Simulation summary

formula; space group; functional; G [GPa]; Young's modulus [GPa]; Poisson ratio (ν); density [g/cm³]; B [GPa]; AU
tetragonal Cs2MnF5; P4/mmm; r2SCAN+U; 12.9; 32.7; 0.27; 3.97; 21.5; 1.2
Y3Mg3IrPtCu; P-6; r2SCAN; 26.9; 72.9; 0.35; 6.98; 83.0; 0.29